First-principles data

At the r²SCAN level, the (121) facet of Ga₂BaAs₂ in P2₁/c (remark: on (121), C next to Ga, H to As and Ga) shows a dissociation barrier of adsorbed CH₄ (r2SCAN) of 1.72 eV, a kinetic barrier to dissociative adsorption of CH₄ gas with the r2SCAN meta-GGA of 1.563 eV and a transition-state (TS) energy for CH₄ splitting at the r2SCAN level of 1.56 eV.
According to r²SCAN, MoBe₃₅Se₃₆ in Cm has a mass density of 4.18 g/cm3, a ΔE vs. competing phases of 118 meV atom⁻¹ and a cohesive energy Ec of 4.00 eV/atom.
At the r²SCAN level, Fe₂USiC in Cmcm shows a mass density of 9.50 g/cm3, a ΔE vs. competing phases of -16 meV atom⁻¹, a cohesive energy Ec of 5.72 eV/atom and a total density of states (TDOS) at EF of 0.66 per eV per atom.
According to HSE06, CdAg₂SiS₄ in Pc has a volume per atom of 22.6 A^3/atom.